Computed values

We ran r²SCAN on BaSiP2 [C2/c] and found that its G is 34 GPa and its Young modulus is 84 GPa. We ran r²SCAN on Ta4FeGa [P3m1] and found that its magnetic moment per atom is 0.0 Bohr magnetons per atom. When ZnSc4 [C2/m, monoclinic] is calculated with r²SCAN, the G is 34 GPa and the Young modulus is 87 GPa. When Rh4GeSb3 [Pm, monoclinic] is calculated with r²SCAN, the mass density is 9.93 g/cc, the formation energy ΔEcp relative to the most competing phases is 11 meV/atom, the cohesive energy is 4.70 eV atom⁻¹ and the density of states at the Fermi energy is 0.38 per eV per atom.